{"compound": "BaGeTeO6", "space_group": "P312", "system": "K incorporated on the Ba sublattice (KBa), in the growth that favours it most", "method": "r2SCAN with HSE06 band edges", "formation energy with Fermi level at valence band top (charge 0) [eV]": 1.89, "formation energy with Fermi level at valence band top (charge -1) [eV]": 3.12}
{"compound": "AlCr3VS8", "space_group": "R3m", "system": "(11-20) slab, outermost layer a half-occupied layer of Cr2S4, subsurface AlCrVS4", "method": "r²SCAN", "outer atoms move out from slab middle (Cr) [Å]": -0.51, "outer atoms move out from slab middle (S) [Å]": 0.00}
{"compound": "ordered AgIn0.5Ga0.5Te2", "space_group": "I-4", "system": "N incorporated on the Te sublattice (NTe)", "method": "DD-RSH-CAM", "transition level above valence band (0/-1) [eV]": 0.04, "transition level below conduction band (0/-1) [eV]": 1.37}
{"compound": "BaCuGa", "space_group": "P-1", "method": "r2SCAN+rVV10", "magnetisation [T]": 0.048, "spin polarisation at Fermi level [%]": -4}
{"compound": "HfAs2O7", "space_group": "P21/c", "system": "F incorporated on the O sublattice (FO), site 4e at 0.46 0.07 0.36", "method": "HSE", "transition level above valence band (+1/-1) [eV]": 3.33, "transition level below conduction band (+1/-1) [eV]": 2.92}
{"compound": "alpha-Ge", "system": "H interstitial defect adjacent to the vacancy (H(i)–V(Ge))", "method": "HSE", "remark": "another spin is within 0.1 eV", "net spin moment (charge -1) [μB]": 0}
{"compound": "Y3Ir2", "space_group": "I4/mcm", "system": "(101) slab, outermost layer Y, subsurface Ir", "method": "r²SCAN", "work function [eV]": 3.22}
{"compound": "WRu3", "space_group": "Pmmn", "system": "(100) surface, ending in WRu3 over WRu3", "method": "r²SCAN", "surface energy [J/m2]": 2.58}